Computed values

formula; symmetry; method; result
Zn4Cd2Te5Se; Cm; HSE06 hybrid DFT; "mass per unit volume 5.552 g/cm3; mean NN distance 2.642 Å; a-axis lattice constant 21.77 Å; lattice constant b 4.375 Å; length of lattice vector c 7.608 Å; β (conventional cell) 96.71 degrees"
GePb2Te3; P-3m1, trigonal; DFT (PBEsol); "mass per unit volume 7.836 g/cm3; mean NN distance 3.097 Å; a-axis lattice constant 4.410 Å; length of lattice vector c 10.95 Å; mean bond length between the Pb site and its 6 nearest neighbours 3.205 Å"